{"formula": "C solute occupying an interstitial site at a Σ75 (3 -4 0)/(2 -11 10) asymmetric boundary in bcc Mo, θ = 52.2°", "case": "number 57 of 140 candidate sites, most stable first, ranked by a machine-learned force field, solute areal density 0.67 nm⁻²", "xc": "DFT-r2SCAN", "min. C-Mo interatomic distance, d_min [Å]": 1.99, "net atomic charge of the C solute from Bader analysis [e]": -1.53, "C solute Voronoi volume [Å³]": 9.9}
{"formula": "Ga9Pt2Y3", "sg": "Immm", "case": "r2SCAN-optimized geometry with lattice parameters a < b < c", "xc": "r2SCAN+SOC", "vF (Fermi-surface average) [×10⁵ m/s]": 6.49}
{"formula": "cubic strontium titanate", "case": "Nb substituting for Ti (Nb(Ti))", "xc": "DD-RSH-CAM", "remark": "this charge state isn't settled", "nearest-neighbour Nb–O distance, charge state +1 [Å]": 1.96, "displacement of Nb from the lattice site in charge state +1 [Å]": 0.00, "nearest-neighbour Nb–O distance, charge state 0 [Å]": 1.96, "displacement of Nb from the lattice site in charge state 0 [Å]": 0.00}
{"formula": "clean Ru(0001)", "case": "C atom (bonded to 3 H and C; one of 4 alike) of intact adsorbed SiH3(NiPr2), surface concentration Γ = 0.99 nm⁻²", "xc": "RPBE ΔSCF on r2SCAN+rVV10 geometries", "remark": "not checked against measurements; at best metastable, as a reacted form is lower", "C 1s binding energy shift with respect to C bound to 3 H and another C in gaseous SiH3(NiPr2) (adsorbate-free surface's work function added) [eV]": -1.25}
{"formula": "pair of neutral Co and Bi atoms in vacuum", "case": "lowest-lying state found, central collision (b = 0), energy in the centre-of-mass frame", "xc": "scalar-relativistic CCSD(T)", "remark": "not checked against measurements; lacks spin-orbit coupling, which matters here", "distance of closest approach r0 at E = 30 eV [Å]": 1.426, "distance of closest approach r0 at E = 300 eV [Å]": 0.906}
{"formula": "amorphous SiO2 with 4.1 OH per nm²", "case": "reaction W(CO)6 → W(CO)5* + CO at a full inhibitor layer of (dimethylamino)trimethylsilane (bound by SiMe3(NMe2) + H* → SiC3H9* + C2H7N; 2.8 per nm²), less one molecule per cell,, 1.45 nm² cell", "xc": "optB88-vdW//r2SCAN+rVV10", "remark": "not checked against measurements; one patch of a glass that a learned potential made; the slab has a lower form", "ΔETS (vs. separated reactants) [eV]": 0.81, "surface reaction barrier starting from the adsorbed state [eV]": 1.61, "change in transition-state energy on inhibition, inhibited minus uninhibited, most favourable site on each surface [eV]": 0.48, "energy change of reaction from isolated reactants to adsorbed products [eV]": 0.46, "reaction energy between isolated reactants and isolated products [eV]": 0.69}
{"formula": "the gas-phase ion-pair formation e⁻ + ZnMe(OiPr) → ZnMe⁻ + OiPr⁺ (rearranged) + e⁻", "xc": "CCSD(T)//ωB97X-D3(BJ)", "remark": "not checked against measurements", "minimum energy thermochemically required for the reaction at 0 K [eV]": 8.86}
{"formula": "interstitial O in non-crystalline In-Zn oxide of metal ratio In:Zn = 1:5", "case": "at a site where it rests at charge 0 as a peroxide ion, with O bonded to Zn at 1.99 Å, In at 2.21 Å, and O bonded to Zn at 2.03 Å, In at 2.20 Å, In at 2.47 Å", "xc": "DD-PBE0", "remark": "a learned potential made the glass; not checked against measurements, and a related check on crystals missed; a single hole may be bound too weakly; one site in one model; includes a lasting rearrangement of the glass", "(0/-1) thermodynamic transition level below the conduction band edge [eV]": 0.57, "(-1/-2) thermodynamic transition level below the conduction band edge [eV]": 1.50, "acceptor ionization energy (0/-1) [eV]": 2.27, "(-1/-2) thermodynamic transition level above the valence band edge [eV]": 1.34}
{"formula": "pair of neutral N and Ti atoms in vacuum", "case": "most stable electronic state found, plus sign indicates excess positive charge on the Ti side", "xc": "scalar-relativistic r2SCAN", "μ(R = 0.35 Å) [D]": 1.04, "μ(R = 0.4 Å) [D]": -0.12, "μ(R = 0.45 Å) [D]": -1.01, "μ(R = 0.5 Å) [D]": -1.62, "μ(R = 0.6 Å) [D]": -2.45, "μ(R = 0.7 Å) [D]": -3.34}
{"formula": "bare RuAl(110)", "case": "Al atom (bonded to 2 C and Cl, and to 2 Ru and Al of the surface) of intact adsorbed AlMe2Cl, coverage 1.00 per nm²", "xc": "r2SCAN+rVV10", "remark": "at best metastable, as a reacted form is lower", "smallest bonded Al–C distance [Å]": 1.96, "maximum bond distance r_max(Al–C) [Å]": 2.10, "Al-Cl bond distance [Å]": 2.24, "smallest r(Al–Ru) to a substrate atom [Å]": 2.51, "longest Al–Ru bond length to the surface [Å]": 2.69, "d(Al–Al) to the surface [Å]": 2.70}
{"formula": "*C2H4 → *CH2CH + *H over Pt(111)", "xc": "r2SCAN+rVV10//rev-vdW-DF2", "remark": "the same calculation in rev-vdW-DF2 missed its lab check", "energy barrier for the surface reaction from the adsorbed initial state [eV]": 0.63, "ETS − E(gas-phase reactant) [eV]": -1.14}
{"formula": "LaF3(0001) surface", "case": "ligand transfer F* + SiCl(CH3)3 → Cl* + SiF(CH3)3, which hands Cl to a top La atom (originally bonded to 9 F), 1.33 nm² surface cell", "xc": "rev-vdW-DF2//r2SCAN+rVV10", "remark": "not checked against measurements; includes a rearrangement after desorption", "E_des of the gaseous product [eV]": -0.38}
{"formula": "H3O⁺-mediated Si–N bond hydrolysis in Si(OH)3–N(CH3)2 (SiCN cluster model) in aqueous solution", "case": "3 extra explicit H2O, [etchant] = 1 M, associative alternative to the lowest pathway found", "xc": "LC-ωPBE-D3(BJ)/SMD//B3LYP-D4", "remark": "this method missed its lab check; ωB97M-V's Si-N barriers are far below those from measured etch rates", "Gibbs energy of activation at 25 °C taken as the largest increase from the reactants or any preceding minimum [kJ mol⁻¹]": 37.9}
{"formula": "amorphous InGaZnO_x (In/Ga/Zn molar ratio 2/1/2)", "case": "O atom (bonded to 2 In, 1 Ga and 1 Zn; 3.40 Å from the defect) at interstitial H (charge -1; as a hydroxyl; nearest metals Ga at 2.3 Å, In at 2.4 Å, Zn at 2.7 Å, In at 2.7 Å and Zn at 2.8 Å)", "xc": "LAK on r2SCAN geometries", "remark": "such values missed their lab check; a learned potential made the glass; it may ionize in a larger cell; metals trap two of the electrons, and in HSE06 such forms are almost never as stable as charge +1; the sign means little, as η is near 1", "C_Q(¹⁷O) [MHz]": -1.02}
{"formula": "amorphous InGaZnO_x (In/Ga/Zn molar ratio 2/1/3)", "case": "Zn atom (bonded to 4 O; 3.42 Å from the defect) at an O vacancy (charge 0; the missing O was bonded to 2 In, 1 Ga and 1 Zn; nearest metals Ga at 1.7 Å, In at 2.1 Å, In at 2.4 Å, Zn at 2.7 Å and Zn at 2.9 Å)", "xc": "DFT-r2SCAN", "remark": "not checked against measurements; a learned potential made the glass; it may ionize in a larger cell; with the core hole its sign may differ", "initial-state contribution to the Zn 1s binding energy shift from the average over Zn atoms in the defect-free film [eV]": 0.01, "initial-state ΔBE(Zn 1s) vs. the same atom without the defect [eV]": 0.04}
{"formula": "Lu-substituted wurtzite AlN (33.3% cation-site substitution)", "case": "(0001) layer biaxially strained by +3%, one quasi-random Al32Lu16N48 structure, one polar domain", "xc": "DFT-PBEsol", "remark": "not checked against measurements", "stiffness matrix element C11 [GPa]": 246, "stiffness matrix element C12 [GPa]": 118, "stiffness matrix element C13 [GPa]": 119, "stiffness matrix element C33 [GPa]": 162, "stiffness matrix element C44 [GPa]": 103}
{"formula": "Si-terminated MnP-type RhSi(011) with an adlayer of CH3 (axes b < a < c)", "case": "surface cell area 1.58 nm²", "xc": "rev-vdW-DF2", "work function for an areal density of 8.8 adsorbates per nm² [eV]": 4.28, "adsorbate Bader charge, averaged over the adlayer, at 8.8 adsorbates/nm² [e]": -0.45, "work function for an areal density of 10.1 adsorbates per nm² [eV]": 4.14, "adsorbate Bader charge, averaged over the adlayer, at 10.1 adsorbates/nm² [e]": -0.43}
{"formula": "adsorbed SiCl4 on fluorinated bixbyite-phase Y2O3(111) with an F density of 9.3 nm⁻²", "case": "non-dissociative adsorption, θ = 0.52 nm⁻²", "xc": "r2SCAN+rVV10", "remark": "partly dissociated, with a bond stretched by over 18%; one of several forms of this termination", "d_min(Cl_ads-Y_surf) [Å]": 2.74, "d_min(Si_ads-O_surf) [Å]": 1.62, "largest change in Si-Cl bond length on adsorption [Å]": 0.390}
{"formula": "Si2N2O", "sg": "Cmc21", "case": "interstitial H, charge -1, atom: Si with 1 H at 1.52 Å, 1 O at 1.66 Å and 3 N at 1.77 to 1.98 Å, 1.5 Å from the defect", "xc": "PBEsol ΔSCF on r2SCAN geometries", "remark": "such values missed their lab check; the frozen core may make Si's shifts 10 to 20% too large", "Si 2p core-level shift relative to the perfect crystal [eV]": -1.57}
{"formula": "InGaZnO4 quenched into the amorphous state at 270 K ps⁻¹", "case": "Zn atom (with a share of the trapped electrons; neighbours O at 1.96, 2.03 and 2.26 Å; nearest metal Zn at 2.76 Å; 1.49 Å from the defect) at an O vacancy (charge 0; the missing O was bonded to 2 In and 2 Zn; nearest metals Zn at 1.5 Å, Zn at 1.9 Å, In at 1.9 Å, In at 2.4 Å and Ga at 3.5 Å)", "xc": "DFT-r2SCAN", "remark": "not checked against measurements; a learned potential made the glass; with the core hole its sign may differ", "initial-state contribution to the Zn 1s binding energy shift from the average over Zn atoms in the defect-free film [eV]": 0.93, "initial-state ΔBE(Zn 1s) vs. the same atom without the defect [eV]": 0.93}
{"formula": "the gas-phase dissociative electron attachment e⁻ + YCl2(OMe) → YCl(OMe) + Cl⁻", "xc": "ωB97M-V//ωB97X-D3(BJ)", "remark": "not checked against measurements", "minimum energy thermochemically required for the reaction at 0 K [eV]": 1.78}
{"formula": "hydroxylated (001) surface of anatase TiO2, carrying 4.7 terminal OH per nm², with 4.7 HCl per nm² adsorbed", "case": "removal of one surface atom as TiCl4(g), 1.28 nm² surface cell", "xc": "r2SCAN+rVV10", "remark": "not checked against measurements; an upper bound", "energy required for removal at the least strongly held site found, any ligands being taken from the surface [eV]": 4.53}
{"formula": "CH3CCN(CH3)CH3* → N(CH3)2* + CH3CC* on Al/Ni-terminated NiAl(110)", "xc": "harmonic transition-state theory on rev-vdW-DF2", "remark": "this method missed its lab check on barriers", "log₁₀ of the forward rate constant kf (s⁻¹) at 200 °C": 8.3, "log₁₀ of the forward rate constant kf (s⁻¹) at 300 °C": 9.3, "log₁₀ of the forward rate constant kf (s⁻¹) at 400 °C": 10.0, "common logarithm of the rate constant of the back reaction in s⁻¹ per site, at 300 °C and unit coverages": 8.4, "log10 of the reactive sticking coefficient at 300 °C": 0.0}
{"formula": "layered hexagonal (held flat) Al0.75Sc0.25N with In on 12.5% of the cation sites", "case": "stress-free, one quasi-random Al30Sc12In6N48 cell", "xc": "r2SCAN+rVV10", "remark": "not checked against measurements", "cell parameter a [Å]": 3.448, "c-axis length [Å]": 4.355}
{"formula": "zinc-blende GaAs", "sg": "F-43m", "case": "vacancy of As, in its lowest form at each charge", "xc": "DFT-HSE06", "formation energy relative to the unstrained crystal at -1.5% hydrostatic volume strain, charge +3, Fermi energy at the valence band edge [meV]": 173, "formation energy relative to the unstrained crystal at +1.5% hydrostatic volume strain, charge +3, Fermi energy at the valence band edge [meV]": -175, "change in defect formation energy at +2% biaxial strain in the (001) plane, most favorable orientation, charge state +3, Fermi level at the VBM [meV]": 111, "E_form(ε = +1%) − E_form(ε = 0), uniaxial σ ∥ [110], q = +3, EF = EV, lowest-energy orientation [meV]": 32}
{"formula": "aminated (001) facet of monoclinic HfO2 with bridge sites occupied by NH2 at 3.8 groups/nm² and OH at 3.8 groups/nm²", "case": "reaction NH2* + BuSH → SBu* + NH3 (BuSH = butanethiol), in-plane cell area 1.06 nm², pressure of the gas 10 Pa", "xc": "transition-state theory on ωB97M-V//r2SCAN+rVV10", "remark": "r2SCAN+rVV10 missed its lab check on sticking probabilities; the slab has a lower form", "Arrhenius parameter Ea for the rate constant from the adsorbed state at 250 °C [eV]": 0.63, "log10 of the first-order rate constant for reaction of the adsorbed species, in s⁻¹, at 250 °C": 6.5, "base-10 logarithm of the reverse rate coefficient in s⁻¹ at 250 °C": 9.8, "log10 of the reactive uptake coefficient at 250 °C": -3.6}
{"formula": "the reaction Ta(NH3)Br3* → Ta(HBr)(NH2)Br2* on N-terminated ε-TaN(10-11)", "xc": "RPBE//rev-vdW-DF2", "remark": "this method puts whole depositions too far uphill", "reaction energy for separately adsorbed reactants and products [eV]": 1.36}
{"formula": "aluminum nitride (AlN)", "case": "T = 300 K, BTE-RTA", "xc": "PBEsol (partly with r2SCAN force constants) + Boltzmann transport (3- and 4-phonon and isotope scattering)", "MFP below which phonons contribute 10% of the lattice thermal conductivity [nm]": 42, "MFP below which phonons contribute 50% of the lattice thermal conductivity [nm]": 270, "MFP below which phonons contribute 90% of the lattice thermal conductivity [nm]": 3700}
{"formula": "commensurately strained Al0.25Ga0.75N on (0001) GaN", "case": "Ga atom (bonded to 3 N at 1.93 to 1.94 Å; 2.0 Å from the defect's centre; 1.6 Å into the GaN from the interface at the N face (000-1) of GaN) at an N vacancy (charge +1; 0.9 Å into the GaN from the interface at the N face (000-1) of GaN) in a stack", "xc": "DFT-HSE06", "remark": "one small model of the interface; the alloy is an ordered stand-in", "IAO partial charge on Ga in the ground state [e]": 0.68}
{"formula": "gas-phase reaction Si(CH3)2(N(CH3)2)2 + HOSiH2OSiH2OH → Si(CH3)2(N(CH3)2)(OSiH2OSiH2OH) + HN(CH3)2", "case": "second reactant: a molecular model of a pair of neighbouring silanols; surface modeled: silica", "xc": "ωB97M-V//ωB97X-D3(BJ)", "quantum tunnelling correction factor at 100 °C from the Eckart model for the highest transition state": 1, "quantum tunnelling correction factor at 200 °C from the Eckart model for the highest transition state": 1, "quantum tunnelling correction factor at 300 °C from the Eckart model for the highest transition state": 1, "quantum tunnelling correction factor at 400 °C from the Eckart model for the highest transition state": 1}
{"formula": "CsCl-type ZnZr", "xc": "rev-vdW-DF2", "nearest-neighbor Zn-Zn distance [Å]": 3.320, "closest Zn-Zr contact [Å]": 2.875, "nearest-neighbor Zr-Zr distance [Å]": 3.320}
{"formula": "the reaction Al(CH3)2* → Al(CH3)* + CH3* on Ni(111)", "xc": "rev-vdW-DF2", "length of the breaking Al-C bond in the transition state [Å]": 2.42, "absolute value of the transition-state imaginary frequency, frozen slab [cm-1]": 70, "net adsorbate charge at the transition state from Bader analysis [e]": 0.91, "ΔZPE‡ (forward) [eV]": -0.01}